Calculated properties

r2SCAN+U run on BiNiO3 (R-3) finished: volume = 12.6 Å³ per atom
r²SCAN run on Ca3Au4Sb2 (C2/m) finished: volume = 24.5 Å³ per atom
r²SCAN run on Sr6CaMg5 (Cmmm) finished: volume = 38.9 Å³ per atom
r²SCAN run on Zr2TiGa (P4/mmm) finished: volume = 19.6 Å³ per atom
r²SCAN run on Cu3Ta14S24 (P1) finished: volume = 18.0 Å³ per atom
r²SCAN run on Sc3Ru2Zn (P4/mmm) finished: volume = 17.1 Å³ per atom
r²SCAN run on VMnFeSi (F-43m) finished: volume = 10.9 Å³ per atom
r²SCAN run on SrAu2Sn (P6_3/mmc) finished: volume = 25.2 Å³ per atom
r²SCAN run on Nb2Pd9Pt (P4/mmm) finished: volume = 15.2 Å³ per atom
r²SCAN run on Ca2Rh3 (Immm) finished: volume = 20.3 Å³ per atom
r2SCAN+U run on BiMn2PaO8 (I-4m2) finished: volume = 13.6 Å³ per atom
r²SCAN run on RuGa6 (Cmcm) finished: volume = 16.1 Å³ per atom
r²SCAN run on CoGaAl2 (Cmcm) finished: volume = 13.8 Å³ per atom
r2SCAN+U+rVV10 run on CsBe2MnCl8 (P-1) finished: volume = 23.5 Å³ per atom
r2SCAN+U run on LiNiAmF6 (P-31c) finished: volume = 12.9 Å³ per atom
r²SCAN run on Y2MgInC (P4/mmm) finished: volume = 21.7 Å³ per atom